Task: estimate the optB88-vdW on rev-vdW-DF2 geometries result for an ordered monolayer of the carboxylic acid C8H8O2 (R-COOH → RCOO* + ½ H2, R = benzyl) on pristine Cu(100) (5.26 molecules per nm², 2 per cell) (remark: this kind of calculation missed its lab check; such changes were mostly too negative; noisy by about 0.05 eV).
Answer: work function change upon coating -0.58 eV

Task: estimate the r²SCAN+rVV10 on rev-vdW-DF2 geometries result for an ordered monolayer of the sulfonic acid C10H5F17O3S (R-SO3H → RSO3* + ½ H2, R = 1H,1H,2H,2H-perfluorodecyl) on bare Co(0001) (3.81 molecules per nm², 2 per cell) (remark: this kind of calculation missed its lab check; such changes were mostly too negative).
Answer: work function change upon coating -0.57 eV

Q: What does r²SCAN+rVV10 on rev-vdW-DF2 geometries give for an ordered monolayer of the thiol C11H24S (R-SH → RS* + ½ H2, R = undecyl) on pristine Ir(111) (3.93 molecules per nm², 1 per cell) (remark: this kind of calculation missed its lab check; such changes were mostly too negative)?
A: The work function change upon coating is -1.95 eV.

Task: estimate the rev-vdW-DF2 result for an ordered monolayer of the phosphonic acid C8H19O3P (R-PO(OH)2 → RPO3H* + H*, R = octyl, H* on a surface anion) on bare α-Al2O3(1-102) (2.74 molecules per nm², 2 per cell) (remark: this kind of calculation missed its lab check; such changes were mostly too negative; protons moved, so the layer isn't quite the equation's product).
Answer: vacuum level shift ΔE_vac on coating, excluding band bending -0.27 eV

Q: What does r²SCAN+rVV10 on rev-vdW-DF2 geometries give for an ordered monolayer of the sulfonic acid C10H5F17O3S (R-SO3H → RSO3* + ½ H2, R = 1H,1H,2H,2H-perfluorodecyl) on pristine Pt(111) (3 molecules per nm², 1 per cell) (remark: this kind of calculation missed its lab check; such changes were mostly too negative)?
A: The work function change upon coating is -0.18 eV.

Q: What does optB88-vdW on rev-vdW-DF2 geometries give for an ordered monolayer of the carboxylic acid C7H6O2 (R-COOH → RCOO* + H*, R = phenyl, H* on a surface anion) on uncoated rutile-phase SnO2(110) (4.66 molecules per nm², 2 per cell) (remark: this kind of calculation missed its lab check; sensitive to the slab's thickness; such changes were mostly too negative)?
A: The vacuum level shift ΔE_vac on coating, excluding band bending is -1.94 eV.

Task: estimate the r²SCAN+rVV10 on rev-vdW-DF2 geometries result for an ordered monolayer of the carboxylic acid C7H6O2 (R-COOH → RCOO* + H*, R = phenyl, H* on a surface anion) on bare tetragonal SrTiO3(001), SrO-ended (3.3 molecules per nm², 1 per cell) (remark: this kind of calculation missed its lab check; such changes were mostly too negative).
Answer: vacuum level shift ΔE_vac on coating, excluding band bending 1.47 eV

Task: estimate the rev-vdW-DF2 result for an ordered monolayer of the phosphonic acid C6H7O3P (R-PO(OH)2 → RPO3H* + H*, R = phenyl, H* on a surface anion) on pristine (0001) surface of hexagonal La2O3 (2.99 molecules per nm², 2 per cell) (remark: this kind of calculation missed its lab check; such changes were mostly too negative; protons moved, so the layer isn't quite the equation's product; includes a rearrangement of the surface).
Answer: vacuum level shift ΔE_vac on coating, excluding band bending -0.64 eV

Q: What does BEEF-vdW on rev-vdW-DF2 geometries give for an ordered monolayer of the phosphonic acid C4H11O3P (R-PO(OH)2 → RPO3H* + H*, R = butyl, H* on a surface anion) on bare GaN(10-10) (2.43 molecules per nm², 2 per cell) (remark: this kind of calculation missed its lab check; such changes were mostly too negative; protons moved, so the layer isn't quite the equation's product)?
A: The vacuum level shift ΔE_vac on coating, excluding band bending is 0.68 eV.

Q: What does rev-vdW-DF2 give for an ordered monolayer of the phosphonic acid C10H6F17O3P (R-PO(OH)2 → RPO3* + H2, R = 1H,1H,2H,2H-perfluorodecyl) on pristine Al(111) (2.42 molecules per nm², 1 per cell) (remark: this kind of calculation missed its lab check; such changes were mostly too negative; a thicker slab binds a little more weakly)?
A: The work function change upon coating is 0.48 eV.

Q: What does r²SCAN+rVV10 on rev-vdW-DF2 geometries give for an ordered monolayer of the thiol C11H24OS (R-SH → RS* + H*, R = 11-hydroxyundecyl, H* on a surface anion) on bare monoclinic ZrO2(-111) (2.25 molecules per nm², 1 per cell) (remark: this kind of calculation missed its lab check; such changes were mostly too negative)?
A: The vacuum level shift ΔE_vac on coating, excluding band bending is -1.22 eV.

Task: estimate the optB88-vdW on rev-vdW-DF2 geometries result for an ordered monolayer of the carboxylic acid C5H10O2 (R-COOH → RCOO* + ½ H2, R = butyl) on bare θ-TaN(0001), ending in Ta (5.38 molecules per nm², 2 per cell) (remark: this kind of calculation missed its lab check; such changes were mostly too negative; noisy by about 0.05 eV; a carboxylate has bent over, and binds through its carbon too).
Answer: work function change upon coating -1.66 eV

Q: What does BEEF-vdW on rev-vdW-DF2 geometries give for an ordered monolayer of the sulfonic acid C8H18O3S (R-SO3H → RSO3* + ½ H2, R = octyl) on bare Ag(111) (4.63 molecules per nm², 1 per cell) (remark: this kind of calculation missed its lab check; such changes were mostly too negative)?
A: The work function change upon coating is -0.82 eV.

Q: What does optB88-vdW on rev-vdW-DF2 geometries give for an ordered monolayer of the thiol C6H5F9S (R-SH → RS* + ½ H2, R = 1H,1H,2H,2H-perfluorohexyl) on pristine Ru(0001) (2.27 molecules per nm², 1 per cell) (remark: this kind of calculation missed its lab check; such changes were mostly too negative; noisy by about 0.05 eV)?
A: The work function change upon coating is -1.08 eV.

Q: What does BEEF-vdW on rev-vdW-DF2 geometries give for an ordered monolayer of the carboxylic acid C12H25NO2 (R-COOH → RCOO* + ½ H2, R = 11-aminoundecyl) on pristine Ni(111) (3.85 molecules per nm², 1 per cell) (remark: this kind of calculation missed its lab check; such changes were mostly too negative)?
A: The work function change upon coating is -1.77 eV.

Q: What does rev-vdW-DF2 give for an ordered monolayer of the sulfonic acid C4H10O3S (R-SO3H → RSO3* + ½ H2, R = butyl) on pristine (110) face of NiAl (4.33 molecules per nm², 1 per cell) (remark: this kind of calculation missed its lab check; such changes were mostly too negative)?
A: The work function change upon coating is -1.40 eV.

Q: What does optB88-vdW on rev-vdW-DF2 geometries give for an ordered monolayer of the phosphonic acid C7H9O3P (R-PO(OH)2 → RPO3H* + H*, R = benzyl, H* on a surface anion) on bare rutile TiO2(110) (2.61 molecules per nm², 1 per cell) (remark: this kind of calculation missed its lab check; sensitive to the slab's thickness; such changes were mostly too negative)?
A: The vacuum level shift ΔE_vac on coating, excluding band bending is -1.23 eV.

Q: What does rev-vdW-DF2 give for an ordered monolayer of the carboxylic acid C5H10O2 (R-COOH → RCOO* + ½ H2, R = butyl) on pristine Re(0001) (5.08 molecules per nm², 1 per cell) (remark: this kind of calculation missed its lab check; such changes were mostly too negative)?
A: The work function change upon coating is -1.88 eV.

Q: What does r²SCAN+rVV10 on rev-vdW-DF2 geometries give for an ordered monolayer of the amine C4H11N (R-NH2 → RNH2*, R = butyl) on pristine Nb(110) (5.21 molecules per nm², 2 per cell) (remark: this kind of calculation missed its lab check; such changes were mostly too negative)?
A: The work function change upon coating is -2.99 eV.

Task: estimate the BEEF-vdW on rev-vdW-DF2 geometries result for an ordered monolayer of the phosphonic acid C7H9O3P (R-PO(OH)2 → RPO3H* + H*, R = benzyl, H* on a surface anion) on bare monoclinic HfO2(001) (2.53 molecules per nm², 2 per cell) (remark: this kind of calculation missed its lab check; such changes were mostly too negative; the surface may rebuild to a lower form; protons moved, so the layer isn't quite the equation's product; includes a rearrangement of the surface).
Answer: vacuum level shift ΔE_vac on coating, excluding band bending -1.76 eV

Task: estimate the BEEF-vdW on rev-vdW-DF2 geometries result for an ordered monolayer of the amine C12H27N (R-NH2 → RNH2*, R = dodecyl) on pristine Ta(110) (3.72 molecules per nm², 2 per cell) (remark: this kind of calculation missed its lab check; such changes were mostly too negative).
Answer: work function change upon coating -2.56 eV

Q: What does r²SCAN+rVV10 on rev-vdW-DF2 geometries give for an ordered monolayer of the thiol C6HF5S (R-SH → RS* + H*, R = pentafluorophenyl, H* on a surface anion) on bare wurtzite ZnO(10-10) (3.98 molecules per nm², 2 per cell) (remark: this kind of calculation missed its lab check; such changes were mostly too negative)?
A: The vacuum level shift ΔE_vac on coating, excluding band bending is 0.90 eV.

Task: estimate the optB88-vdW on rev-vdW-DF2 geometries result for an ordered monolayer of the carboxylic acid C12H25NO2 (R-COOH → RCOO* + H*, R = 11-aminoundecyl, H* on a surface anion) on pristine (111) face of Cu2O (3.23 molecules per nm², 1 per cell) (remark: this kind of calculation missed its lab check; such changes were mostly too negative; a non-stoichiometric surface may be more stable; protons moved, so the layer isn't quite the equation's product; includes a rearrangement of the surface).
Answer: vacuum level shift ΔE_vac on coating, excluding band bending -2.15 eV

Task: estimate the BEEF-vdW on rev-vdW-DF2 geometries result for an ordered monolayer of the carboxylic acid C19H38O2 (R-COOH → RCOO* + H*, R = octadecyl, H* on a surface anion) on pristine (10-10) face of AlN (3.24 molecules per nm², 1 per cell) (remark: this kind of calculation missed its lab check; such changes were mostly too negative).
Answer: vacuum level shift ΔE_vac on coating, excluding band bending -1.40 eV